First-principles data

a C vacancy near the interface of SiO2 on 4H-SiC(11-20), 3.8 Å into the 4H-SiC from interface 2, at a site bonded to 4 Si | r2SCAN meta-GGA (remark: one site in one model; a metastable level in HSE06; includes a wider rearrangement of the stack; the same calculation in HSE06 missed its lab check) | trap energy ET − EV for the 0/-1 transition, with EV of 4H-SiC 2.41 eV